DFT results

[r²SCAN] Ag3Fe3Al2O3F12 [R32]: largest atomic moment = 3.72 μB, magnetisation = 0.00 T, lead of parallel spins over the best other order = -283 meV per magnetic atom
[r²SCAN] Sr2TaMoO6 (strontium tantalum molybdenum oxide) [I4/m]: largest atomic moment = 1.49 μB, magnetisation = 0.00 T, lead of parallel spins over the best other order = -115 meV per magnetic atom
[r2SCAN+rVV10] YBiIrO5 (yttrium bismuth iridium oxide) [P-1]: computed band gap = 0.14 eV
[r²SCAN] CaCoC (calcium cobalt carbide) [P42/mmc]: density = 3.77 g/cm³, energy above competing phases = 232 meV/atom, cohesive energy = 4.73 eV/atom, states at Fermi level = 0.03 per eV per atom
[r²SCAN] Ba2Sc2Se5 (barium scandium selenide) [C2/c]: net moment = 0.00 μB per atom
[r²SCAN] V3MnFe2 [P4/mmm]: largest atomic moment = 2.96 μB, magnetisation = 0.28 T, size of the spin polarisation at Fermi level = 54 %
[r²SCAN] Ge3N4 [P21/m]: volume = 13.2 Å³ per atom
[r²SCAN] Pd8Si (palladium silicide) [Cmmm]: volume = 15.1 Å³ per atom
[r²SCAN] YMgCu4 intermetallic [Cmmm]: density = 6.40 g/cm³, energy above competing phases = 62 meV/atom, cohesive energy = 3.73 eV/atom, states at Fermi level = 0.56 per eV per atom
[r²SCAN] CrH2 (chromium hydride) [I4/mmm], (301) surface: surface energy = 0.94 J/m²
[r²SCAN] Ni3Ti-type ZrPt3: density = 17.25 g/cm³, energy above competing phases = -140 meV/atom, cohesive energy = 6.80 eV/atom, states at Fermi level = 0.11 per eV per atom
[GGA-PBEsol] UTi intermetallic [Pmma], (001) surface: surface energy = 2.38 J/m²